Simulation summary

formula, system, method, remark, lower limit of log10 of the uptake rate on Ru(0001) over that on SiOCH (150 °C), lower limit of log10 of the uptake rate on Ru(0001) over that on SiOCH (250 °C), lower limit of log10 of the uptake rate on Ru(0001) over that on SiOCH (350 °C), upper limit of log10 of the uptake rate on Ru(0001) over that on SiOCH (150 °C), upper limit of log10 of the uptake rate on Ru(0001) over that on SiOCH (250 °C), upper limit of log10 of the uptake rate on Ru(0001) over that on SiOCH (350 °C)
"adsorbate-free Ru(0001) against model SiOCH (methylated a-SiO2, 2.8 Si-bound CH3 and 1.4 OH per square nanometre)", "initial uptake of (benzene)(1,3-cyclohexadiene)ruthenium after the inhibitor bis(dimethylamino)dimethylsilane (100 Pa; a layer with a one-molecule gap in each cell wherever it stays, which leaves SiOCH with none), under 10 Pa of precursor", transition-state theory on r2SCAN+rVV10 (no better than guessing on published processes), "this method missed its lab check on sticking probabilities; first steps on ideal surfaces, not a film's selectivity; one patch of a glass that a learned potential made; the limits are for a further step that takes 1 s or no time; the slab may have a lower form; this approach missed its lab check on selectivity; uptake on Ru(0001) may be too high; uptake on SiOCH may be too low", 9.9, 9.2, 8.8, 12.4, 13.8, 14.7